We ran DFT (r2SCAN) on PtBiSb in P213 and found that its unit cell dimension a is 6.637 Å, its density is 11.95 g/cc, its mean NN distance is 2.731 Å and its shortest nearest-neighbor distance is 2.693 Å. When Cu2HgSiS3Se in Cm is calculated with r2SCAN+D3(BJ), the formation energy is -0.5 eV per atom. When Ga2 La1 O6 Y1 in R32 is calculated with DFT (PBEsol), the formation energy is -2.8 eV per atom. When Y substituting for La in LaCo2BP in I4mm (1 in 5) is calculated with hybrid DFT (HSE06) (remark: doubtful: it includes the strain energy of another functional's geometry), the ΔE_sub is 0.0 eV. We ran DFT (r2SCAN) on Ga2Al2NP3 in R3m and found that its directionally averaged hole effective mass (harmonic mean) is 0.283 m_0. When Ag2 In2 S5 Zn1 in Cm is calculated with PBEsol+D3, the calculated electronic band gap is 0.3 eV. When a Pd(Mg) center in Mg2 O4 V1 in Fd-3m (1 out of 16) is calculated with DFT (r2SCAN) (remark: doubtful: the run may have ended in a false, metastable or unconverged electronic or spin state), the D(E) averaged from about 0.4 eV below to about 0.4 eV above E_F is 0.241 states/eV per atom. We ran r2SCAN+rVV10 on Ag2CuAl2 in R3m and found that its D(E) averaged from about 0.4 eV below to about 0.4 eV above E_F is 0.277 states/eV per atom. When Bi3 Sb1 Se6 in P2_1/m is calculated with HSE12s, the calculated electronic band gap is 1.2 eV. We ran DFT (r2SCAN) on Zr substituting for Sc (12-fold site) in Sc5Pd2Au in I4/mcm (1 in 20) and found that its ΔE_sub is 0.5 eV. We ran hybrid DFT (HSE06) on a neutral V(P) center (site 2 of 2) in In4 P3 Sb1 in Pmm2 (32 atoms/cell) and found that its calculated HOMO-LUMO energy gap ΔE_HL is 0.000 eV. We ran DFT-LDA on Al4 Co1 Pt2 in R-3m and found that its average volume per atom is 14 Å3/atom. We ran BLYP on Mg6Pt8ZnCd in Cmmm and found that its calculated electronic band gap is 0.0 eV. When an Ir(Co) center in Al1 Co1 Fe1 Ni1 in F-43m (1 out of 8) is calculated with PET-OMat-S (machine-learned potential), the ΔE_sub is -0.3 eV. We ran GAM on a neutral V(Pu) center in Pt2 Pu1 in Fd-3m (24-atom supercell, Pt-rich conditions) (remark: doubtful: it includes the strain energy of another functional's geometry) and found that its ΔE_f is 0.4 eV. We ran DFT (r2SCAN) on Ag1 Cl3 Mg1(11-20) surface in R-3 (t_film = 13.0 Å) and found that its mean NN distance is 2.476 Å, its distance between the top and bottom atomic planes of the slab is 12.77 Å and its shortest nearest-neighbor distance is 2.343 Å.